Computed values

## GaAlO3 (P2_1), +0.75% uniaxial strain along [100]
PBEsol results
remark: doubtful
harmonic average of the effective mass of holes over crystal directions: 4.029 m_e